Computed values

Task: estimate the PET-MAD (a learned potential) result for a-SiO2 model D with F hopping by the O-Si(IV)-O route around site 18 (Si-O-Si = 116° and 148°).
Answer: E_form vs. the atom in crystalline Si 1.12 eV and migration energy 1.24 eV

Q: What does HSE06 (VASP, on relaxed structures) give for the Si(110)/SiO2 interface (model C) with an atom of phosphorus migrating along Si³⁺–O–Si⁴⁺ (bridge 5, bridging angle 132°)?
A: The E_form vs. the atom in crystalline Si is 2.41 eV and the reaction energy of the hop is 0.223 eV.

Q: What does HSE06 give for N migration along the O-Si⁴⁺-O path in amorphous SiO2 (model C, around site 33, Si-O-Si angles 126° and 155°)?
A: The E_form vs. the atom in crystalline Si is 2.72 eV, the reaction energy of the hop is 0.375 eV and the migration energy is 2.47 eV.

Q: What does r2SCAN (VASP, relaxed) give for S hopping along Si⁴⁺-O-S(for Si⁴⁺) in amorphous SiO2, model A (across 31: Si-O-Si 142°)?
A: The E_form vs. the atom in crystalline Si is 1.43 eV and the reaction energy of the hop is -1.35 eV.